According to LDA, AlAsBBi (R3m, no. 160) has a calculated E_gap of 0.64 eV.

At the HSE06@PBE level, the (010) surface of MgCdZn2O4 (Cm) (6.8 Å film) shows a calculated E_gap of 2.96 eV.

At the PBEsol level, a (001) thin film of cobalt (Co) (approx. thickness 14 Å, Fe instead of the outermost Co) shows a calculated E_gap of 0.00 eV.

According to PBE, a 2D form of Cl4CrFe2InO4 (remark: not the ground state) has a calculated E_gap of 0.00 eV.

At the r2SCAN level, Pt3ZnO6 (Cmmm) shows a calculated E_gap of 0.48 eV.

According to rSCAN, rutile TiO2 (P42/mnm) has a calculated E_gap of 2.20 eV. In the lab, it shows a band gap of 3.01 eV (rutile).

At the SCAN level, Sn2GeSiO8 (Cmm2) shows a calculated E_gap of 2.05 eV.

At the PBEsol level, the (11-20) surface plane of AsAuTe2 (P3m1, no. 156) (7.0 Å thick) shows a calculated E_gap of 0.17 eV.